O dangling bond (backed by one Si) with added H near the interface of amorphous SiO2 on monolayer MoS2, in the amorphous SiO₂, 2.4 Å away from interface 2 by r2SCAN+rVV10 (remark: one site in one model; this method missed its lab check) → O–H bond length in charge state 0 0.960 angstrom, harmonic O-H stretch frequency at charge 0 3864 1/cm, O-H stretch wavenumber with anharmonic correction, charge 0 3702 1/cm, harmonic O–²H stretching frequency, charge state 0 2813 1/cm, anharmonically corrected O-D stretch wavenumber for charge state 0 2726 1/cm